Simulation summary

the pre-reaction complex of the gas-phase insertion SiH2I2 + SiHCl → SiH2ClSiHI2 (singlet) was studied in PW6B95-D3(BJ)//ωB97X-D3(BJ) (remark: not checked against measurements), where its enthalpy at 298 K with respect to the infinitely separated reactants equals -37.5 kJ mol⁻¹.
Within PBEsol ΔSCF on r²SCAN+rVV10 geometries, a C atom (in C6H17HfN2O; bonded to 3 H and C; one of 2 alike) of the adsorbed product of the step O-Hf(NEtMe)3* + H2O → O-Hf(NEtMe)2(OH)* + HNEtMe (earlier: Hf(NEtMe)4 binds at O-H and loses NEtMe as HNEtMe) on hydroxylated m-ZrO2(-111) at a bridging OH coverage of 4.5 nm⁻² (coverage 0.75 per nm²) (remark: its lab check passed, but had no case like this; the product may have lower forms) is found to have a C 1s BE (vs. E_vac of the adsorbate-free surface, one-point calibration to experiment) of 289.28 eV.